Simulation summary

Formula	Symmetry	System	Functional	Remark	Result	measured
Pt5S8Se2	P-3m1, #164	1.5 GPa	r2SCAN+D3(BJ)	-	volume 18.1 Å³/atom	-
R-Nb2O5	C2/m	-	DD-r2SCANH	-	calculated band gap 4.64 eV	Nb2O5 (amorphous): band gap 3.4 eV
In2Ga2ZnCuO8	Pm, #6	-	r²SCAN	-	shortest distance from O to its first shell of neighbours 1.923 Å; longest distance from O to its first shell of neighbours 2.213 Å	-
Sr3Cd2SnGe	C2/c, #15	-	GGA-PBEsol	doubtful: it relaxed to a cell whose proportions differ from the given one's by over 8%	volume 31.1 Å³/atom	-
Cr3Al4	I4/mmm, #139	-	PET-OMat-S (machine-learned potential)	-	bulk modulus 139 GPa	-
antifluorite Li2Se	-	-	LDA	-	bulk modulus 38 GPa	-
TiO2	P6222	started as P6222	SevenNet-0+D3(BJ) (machine-learned potential)	-	energy relative to the P63/mmc structure -30.80 meV/atom	-
Ni7AlGe2	I4/mmm, #139	-	LDA	-	density of states within about 0.2 eV of the Fermi level 0.441 states/eV per atom	-
RhPd8	I4/mmm, #139	+0.75% isotropic strain within the (001) plane	GGA-PBEsol	-	calculated band gap 0.00 eV	-
Ru2Mn	P-3m1, #164	-	PBEsol+DMFT	not the ground state	largest lasting moment of a d shell in the paramagnet 2.945 μB; largest instantaneous moment of a d shell 3.264 μB	-
ZnCoS2	P-4m2, #115	-	LDA	-	energy of formation -0.32 eV/atom	-
Sr3Al2O6	I4/mmm	-	MS0	-	hole mass (harmonic mean over directions) 1.090 m_e	-
MgTi2Pt9	P4/mmm, #123	-	GGA-PBEsol	-	density of states within about 0.4 eV of the Fermi level 0.488 states/eV per atom	-
Li2CdSTe	P3m1, #156	+1.5% isotropic strain within the (0001) plane	HSE06	-	lattice constant a 4.367 Å; lattice constant c 6.907 Å; density 4.162 g/cm³; mean distance to the nearest neighbour 2.638 Å; shortest distance from Cd to its first shell of neighbours 2.521 Å; longest distance from Cd to its first shell of neighbours 2.813 Å	-
Ti2CoIrGe2	Pmc21, #26	-	r²SCAN	-	elastic Debye temperature 411.5 K	-
SrMg2InGe	I4mm, #107	-	PET-OMat-S (machine-learned potential)	-	elastic constant C44 30.62 GPa; Poisson's ratio (Hill average) 0.223; longitudinal speed of sound in a polycrystal 4.219 km/s; transverse speed of sound in a polycrystal 2.519 km/s; elastic Debye temperature 279.8 K	-